Calculated properties

[GW (G0W0 from r²SCAN)] zinc-blende magnesium selenide, S replacing Se, 1 out of 27: calculated largest spacing between adjacent energy levels near the Fermi level = 4.220 eV, calculated energy of the lowest unoccupied state relative to the highest occupied state = 4.220 eV [experimental value: undoped MgSe (zincblende, F-43m): band gap 4.0 eV]